DFT results

bare Mo(110), surface Mo atom (bonded to 10 Mo, and to Cl of the adsorbate; level with the adsorbate-free surface's top heavy atom; one of 2 alike) beside the adsorbed product of the step HfCl4 → HfCl3* + Cl*, coverage 0.89 per nm² by r2SCAN on r2SCAN+rVV10 geometries (remark: the product may have lower forms) => net Bader charge of the molybdenum atom in the ground state 0.11 e, final-state Bader charge of Mo, including the core-hole charge -0.31 e